First-principles data

Crystal; Symmetry; Case; Functional; Remark; Result
gas-phase dissociative ionization e⁻ + SbCl2(NEtMe) → SbCl2⁺ + NEtMe + 2 e⁻; -; -; B2GP-PLYP-D3(BJ)//ωB97X-D3(BJ); not checked against measurements; thermochemical threshold energy at 0 K 10.71 eV
O interstitial in amorphous In-Ga-O (In:Ga = 1:1); -; at a site where it rests at charge 0 as a peroxide ion, with O bonded to Ga at 1.89 Å, In at 2.21 Å, and O bonded to In at 2.15 Å, Ga at 2.27 Å, In at 2.37 Å; HSE06; "a learned potential made the glass; not checked against measurements, and a related check on crystals missed; a single hole may be bound too weakly; one site in one model"; "transition level below conduction band (0/-1) 1.15 eV; transition level below conduction band (-1/-2) 1.26 eV; transition level above valence band (0/-1) 1.42 eV; transition level above valence band (-1/-2) 1.31 eV"
a-In-Sn-Zn-O (In:Sn:Zn = 4:1:1) containing an H_i defect; -; 150-atom model no. 6, EF = E_CBM, chemical potential from ½H₂; HISS; "a learned potential made the glass; not checked against measurements"; "formation energy at the most stable site (charge +1) -1.39 eV; formation energy at the most stable site (charge -1, counting only the hydride at -1) 0.97 eV; formation energy at the most stable site (charge -1, as a hydroxyl beside two trapped electrons) 0.09 eV"
silanol-terminated α-quartz SiO₂(0001) slab (geminal SiOH: 9.7 nm⁻²); -; "In atom (in C2H6In; bonded to 2 C, and to 2 O of the surface) of the adsorbed product of the step O-H* + InMe3 → O-InMe2* + CH4, adsorption density 0.70 nm⁻²"; PBEsol ΔSCF on r²SCAN+rVV10 geometries; "not checked against measurements; the product may have lower forms"; core-level In 3d5/2 binding-energy shift (relative to In bonded to 3 C in gaseous InMe3) -0.04 eV
a-In–Ga–Zn–O with cation ratio In:Ga:Zn = 1:3:2; -; "Ga atom (bonded to 5 O; to 4 O without the defect; 3.62 Å from the defect) at interstitial H (charge -1; as H on metal; nearest metals Zn at 1.8 Å, In at 2.0 Å, Zn at 2.0 Å, Ga at 3.1 Å and Zn at 3.6 Å)"; HSE06 on r²SCAN geometries; "such values missed their lab check; a learned potential made the glass; usually not the lowest form at this charge; includes a lasting rearrangement of the glass"; quadrupole coupling C_Q of ⁷¹Ga 20.0 MHz
one NH3 molecule on free-standing monolayer h-BN with a 13-atom hole (the three rings about one B) whose 9 rim atoms each carry one H; -; in its physisorption well; r²SCAN+rVV10; -; "longest N-H bond length in the molecule 1.017 Å; largest displacement of an atom of the sheet 0.85 Å; net spin moment 0.00 μB"
ruthenia (RuO₂); P4₂/mnm, #136; Clᵢ diffusion, stable site: Cl on an O site with the O kicked out, topmost saddle for [001] hopping, Cl surrounded by 5 O and 3 Ru, host O pushed off-site; r²SCAN; "run without spin, though r2SCAN would give the crystal moments; rough, from a coarse k-mesh"; relaxation volume 9.6 Å³
Co atom inserted into amorphous GeS₂; -; net charge +1, mean of per-cell minimum-energy sites; r²SCAN; "a learned potential made the glass; the guest binds to a flaw of the glass in some cells; charge or spin leaves the guest in some cells"; "Bader charge of Co 0.86 e; net spin moment 2 μB"
zinc-blende gallium monophosphide; F-43m, #216; Cd(Ga)-Hᵢ pair, charge -1, spin 1/2, about C3v symmetry, nucleus: Ga with 4 P at 2.34 to 2.36 Å, 4.89 Å from the atom with the most spin, mean of 3 alike; HSE06; "this charge is never the stable one; the isotropic part lacks core polarization"; "isotropic ⁶⁹Ga hyperfine coupling a 32.9 MHz; axial ⁶⁹Ga hyperfine coupling b (A∥ = a + 2b) 1.02 MHz"
(111) face of bare silver; -; ordered monolayer of the amine C18H39N (R-NH2 → RNH2*, R = octadecyl), Γ = 4.63 molecules nm⁻², 1/cell; optB88-vdW on rev-vdW-DF2 geometries; "not checked against measurements; noisy by about 0.05 eV"; work function of the uncoated surface 4.78 eV
gas-phase reaction Ta(CH₃O)Br₄ + CH₃OH → Ta(CH₃O)₂Br₃ + HBr; -; -; PW6B95-D3(BJ)//ωB97X-D3(BJ); the same calculation in ωB97M-V missed its lab check on activation energies; activation enthalpy at 298 K (from separated reactants, singlet path) -8.5 kJ/mol
polar o-phase ZrO₂ (Pca21, No. 29) with anion-site fractions of 3.12% N and 3.12% Cl; -; uniform switching with interconversion of polar and spacer layers, Zr₃₂O₆₀N₂Cl₂ supercell, no external stress; LDA; not checked against measurements; "switching barrier 80.8 meV per formula unit; energy of the reversed state relative to the start, with the dopants left in place 79.0 meV per formula unit; spontaneous polarization (half the charge switched along c) 43.8 μC/cm²"
an N vacancy with added F near the interface of Si3N4 on Si(001); -; 2.1 Å into the amorphous Si3N4 from interface 1; HISS; "one site in one model; shallow levels aren't counted; includes a wider rearrangement of the stack; the defect moves or rebonds away from this site"; stable charge across the gap of Si 0.00 e
Zn5 cluster on Cu(100); -; before reaction with the surface; RPBE; "the same calculation in r2SCAN+rVV10 missed its lab check; a larger cell may hold a lower, longer shape"; energy of the heaped or upright form less the flat-lying form 0.49 eV
amorphous In-Ga-Zn oxide (In:Ga:Zn = 3:1:1); -; "In atom (bonded to 6 O; 3.92 Å from the defect) at an O vacancy with one H 4.0 Å away (charge -1; as H on metal; the missing O was bonded to 2 In and 2 Zn; the metals nearest to the vacant site are Ga at 1.6 Å, In at 1.6 Å, Zn at 2.1 Å, Ga at 3.2 Å and Zn at 3.4 Å)"; HSE06 on r²SCAN geometries; "such values missed their lab check, which had only other elements; a learned potential made the glass; it may ionize in a larger cell; metals trap two of the electrons, and in HSE06 such forms are almost never as stable as charge +1"; quadrupole coupling C_Q of ¹¹⁵In 164 MHz
clean m-HfO₂(001); -; O atom (bonded to H and O, and to Hf of the surface) of intact adsorbed H2O2, adsorption density 0.95 nm⁻²; PBEsol ΔSCF on r²SCAN+rVV10 geometries; "its lab check passed, but had no case like this; the surface is metastable, as it has a lower form; at best metastable, as a reacted form is lower; a bond of the surface opens; less sure, as electrons probably drifted into a level that the hole pulls down"; "core-level O 1s binding energy (from the vacuum level of the adsorbate-free surface, calibrated to one measured line) 541.13 eV; core-level O 1s binding-energy shift (relative to the substrate's own line) 4.95 eV"
parallel (P) GaSe-type AlSe on PtSe₂, stacked AbC BccB from bottom to top; -; atomic planes listed from the bottom, A/B/C for anions, layers strained to share one in-plane unit cell; optB86b-vdW; not checked against measurements; "valence band maximum relative to the vacuum above -5.519 eV; conduction band minimum relative to the vacuum above -4.317 eV"
wurtzite GaN with Ca on 12.5% of the cation sites and Ge on 12.5% of the cation sites; -; stress-free, one quasi-random Ga36Ca6Ge6N48 cell; LDA; not checked against measurements; electromechanical coupling kt² 2.6 %
gas-phase ligand exchange between PtH₃F₃ and AlH₃ to form PtH₄F₂ and AlH₂F; -; -; r²SCAN-D4//ωB97X-D3(BJ); "not checked against measurements; a species has a lower, rearranged form; strong spin-orbit coupling is left out; a species is a high-lying triplet, not what would really form"; reaction enthalpy at 298 K -268.5 kJ/mol
loss of a C atom from CNH₂* to the Co/Si-terminated CoSi₂(110) surface, leaving NH₂* + C*; -; -; rev-vdW-DF2; -; "C-N distance in the transition state (breaking bond) 1.91 Å; magnitude of the transition state's imaginary frequency (rigid slab) 346 cm-1; net Bader charge on the adsorbate in the transition state -2.04 e; zero-point correction to the forward barrier -0.07 eV"
zinc-blende gallium(III) antimonide; -; Be(Ga)-Va(Sb) pair, charge +2, C3v symmetry, local vibrational mode: the 2nd highest of 2; r²SCAN; -; "share of the mode's kinetic energy (on the defect's Be) 0.91; angle of the motion from a ⟨111⟩ direction (for the defect's Be) 0 degrees"
bare Ru(0001); -; band of the symmetric C-H stretch of CH2 bonded to C and three Ru (one mode per cell) at the reacting site before the step ZnEt* → Zn* + Et* (earlier: ZnEt2 dissociates at its bond to Et), 1.0 nm² cell; rev-vdW-DF2; not checked against measurements; infrared intensity (per cell, field normal to the surface) 2.0 km/mol
gaseous IrH4F2; -; -; ωB97X-D3(BJ); a species has a lower, rearranged form; dipole moment 2.17 D
free-standing (111) slab of polar orthorhombic (Pca21) ZrO₂ with 6 cation layers; -; [001] polar axis, 1×2 in-plane cell, 2 × (OH⁻ added to the positive side, H⁺ to the negative side), 2 × Zr→Al substitution and 1 × O vacancy in each 92 Å² cell, dopants at mid-thickness; one-shot HSE06 on r²SCAN+rVV10 orbitals and geometries; "not checked against measurements; sensitive to the arrangement of H; the k-mesh can miss a band edge"; "ionisation energy (polarization's positive face) 7.22 eV; ionisation energy (polarization's negative face) 6.82 eV; electron affinity (polarization's positive face) 1.98 eV; electron affinity (polarization's negative face) 1.58 eV; calculated band gap (counting any surface states) 5.24 eV"
W; Im-3m; kink in the step along [1-11] on the (110) surface, unreconstructed, from the vicinal (11 7 -2) surface with kinks 7.3 Å apart and terraces 8.7 Å wide, for the W atom with 9 neighbours within 3.28 Å; PBEsol; -; "outward displacement from the bulk site (normal to the vicinal surface) -0.14 Å; mean change in its bond lengths from the bulk -1.9 %; centre of its occupied d states (relative to the Fermi level) -2.26 eV"
a single Cu adatom at a close-packed step of Pd(100); -; -; r²SCAN+rVV10; "this method missed its lab check on metal adatoms; the slab's magnetism may be an artefact"; adsorption energy at the step's foot, from the free atom (negative if bound) -4.101 eV
a shorted capacitor of polar (Pca21) ZrO2 (001) between Mo(110) electrodes; -; 10 cation planes thick, bcc Mo strained to fit the film, abrupt single-domain model, polarization counted from cubic fluorite; RPBE on r²SCAN+rVV10 geometries; not checked against measurements; out-of-plane electric field in the film (negative if it opposes the polarization) -0.1 MV/cm
MFM capacitor at V = 0 (film: Pca21 ZrO₂ (001), both electrodes: TiN (111) with Ti termination); -; 8 cation planes thick, rock-salt TiN strained to fit the film, abrupt single-domain model, polarization counted from cubic fluorite, with 1/2 O removed for each outermost cation at its top interface, polarized toward the top interface; RPBE on r²SCAN+rVV10 geometries; "not checked against measurements; a band edge is near the Fermi level in r2SCAN+rVV10, so carriers may spill into the film; electrons in the film probably pin an interface's barrier; a band edge is near the Fermi level in r2SCAN+rVV10, so carriers may spill into the film in the reference capacitor; electrons in the film probably pin an interface's barrier in the reference capacitor"; shift of the top interface's electron barrier from the stoichiometric interface's -0.03 eV
gaseous BO2; -; name: boron dioxide; binary-encounter-Bethe (BEB) theory on Hartree-Fock orbitals with an ωB97M-V threshold; this method missed its lab check; peak total electron-impact ionization cross section 3.79 Å²
nitrided SiO2 on Si(001); -; "Si atom (bonded to 1 O at 1.69 Å, 1 N at 1.75 Å and 2 Si at 2.33 to 2.36 Å; bonded to the added O; 1.2 Å into the Si from the interface) at a regular Si-Si bond with added H and OH (charge 0; 1.0 Å into the Si from the interface) in a stack"; PBEsol ΔSCF on HSE06 geometries; "atoms' shifts narrowly missed their lab check; one small model of the interface; the frozen core made Si's shifts 12% too large in test molecules"; "core-level Si 2p binding-energy shift (relative to the mean line inside the Si without the defect) 1.35 eV; initial-state part of the Si 2p shift (relative to the mean line inside the Si without the defect) 0.81 eV; final-state (screening) part of the Si 2p shift (relative to the mean line inside the Si without the defect) 0.54 eV"
non-crystalline In-Ga oxide of metal composition In:Ga = 2:1; -; "Ga atom (bonded to 4 O; 3.48 Å from the defect) at an O vacancy holding one H (charge -1; as H on metal; the missing O was bonded to 3 In and 1 Ga; nearest metals In at 1.9 Å, Ga at 2.1 Å, In at 2.1 Å, In at 2.6 Å and In at 3.3 Å)"; LAK on r²SCAN geometries; "such values missed their lab check; a learned potential made the glass; the structure isn't a minimum in HSE06; it may ionize in a larger cell; metals trap two of the electrons, and in HSE06 such forms are almost never as stable as charge +1"; quadrupole coupling C_Q of ⁷¹Ga 14.9 MHz
monoclinic zirconium(IV) oxide; -; Sc(Zr)-Hᵢ pair, charge -1, spin 1/2, about C1 symmetry, nucleus: O with 4 Zr at 2.14 to 2.29 Å, 2.21 Å from the atom with the most spin; HSE06; this charge is never the stable one; "isotropic ¹⁷O hyperfine coupling a 0.97 MHz; axial ¹⁷O hyperfine coupling b (A∥ = a + 2b) -6.23 MHz; quadrupole coupling eQVzz/h of ¹⁷O -0.42 MHz; field-gradient asymmetry η 0.82; net spin on the atom (in its Voronoi cell) 0.066 electrons; net p spin on the atom (in its PAW sphere) 0.015 electrons"